Calculated properties

compound; space group; case; method; remark; displacement d_max of the most displaced host atom [Å]
NiCo2Te4; I41/amd; neutral Ni interstitial, 28-atom cell; r2SCAN; -; 0.170
K4Ta3NbO12; Im-3m; neutral O interstitial, 40-atom cell; r2SCAN; -; 0.709
C8 Hf2 Mo3 Ta3; P1; V_Mo⁰ (site 1 of 3), supercell of 32 atoms; r2SCAN; doubtful: the cells may differ in a second way, such as a distortion that only some of them made, so their differences needn't come from the stated change; 0.185
As2 Ge3 P1; C2/m; O_i⁰, supercell of 36 atoms; r2SCAN+D3(BJ); -; 0.102
In1 Ni6 Sn1; P-6m2; B_i⁰, supercell of 24 atoms; r2SCAN; -; 0.128
Cd6 S1 Se2 Te3; C222; F_i⁰, supercell of 24 atoms; r2SCAN; -; 0.239
Bi6 O12 Ta1; R-3; He_i⁰, supercell of 38 atoms; r2SCAN; doubtful: the cells may differ in a second way, such as a distortion that only some of them made, so their differences needn't come from the stated change; 0.691
Ca2 La2 Ru1; P4/mmm; C_i⁰, supercell of 30 atoms; r2SCAN; -; 0.337
Au1 Sb1 Te2; Cmmm; Au_i⁰, supercell of 32 atoms; r2SCAN; -; 0.293
K1 O3 Ta1; R-3; Li_i⁰, supercell of 40 atoms; PBEsol; -; 0.234
La6 P2 S3 Si1; C2/m; Si_i⁰, supercell of 36 atoms; r2SCAN; -; 0.545
ordered Cd0.2Zn0.8S0.2Se0.8; I-4m2; H_i⁰, supercell of 30 atoms; r2SCAN; -; 0.541
Sn7Ge2Si7; P2; neutral Sn vacancy (site 1 of 5), 32-atom cell; r2SCAN; -; 2.252
La2BiO5; C2; neutral O interstitial, 32-atom cell; r2SCAN; -; 1.958
S8 Sn2 Ta1 Zr1; P2/m; Sn_i⁰, supercell of 24 atoms; r2SCAN+D3(BJ); -; 2.964
Mg4Au2Ag3; P-3m1; neutral Au vacancy, 36-atom cell; r2SCAN; -; 0.349